Simulation summary

Task: estimate the the study of a defect (r²SCAN, against HSE06's band edges) result for V_O in monoclinic BiScO4 (P2/c, monoclinic).
Answer: formation energy of V_O at midgap in the O-poor limit 1.14 eV

Q: What does the study of a defect (r²SCAN, against HSE06's band edges) give for V_O in orthorhombic PbZrO3 (Amm2, orthorhombic)?
A: The formation energy of V_O at midgap in the O-poor limit is 0.61 eV.

Q: What does the study of a defect (r²SCAN, against HSE06's band edges) give for V_O in LuAG (Lu3Al5O12)?
A: The formation energy of V_O at midgap in the O-poor limit is 0.55 eV.

Q: What does the study of a defect (r²SCAN, against HSE06's band edges) give for Vac_O in scheelite-type ScVO4 (I41/a, tetragonal)?
A: The formation energy of V_O at midgap in the O-poor limit is 0.03 eV.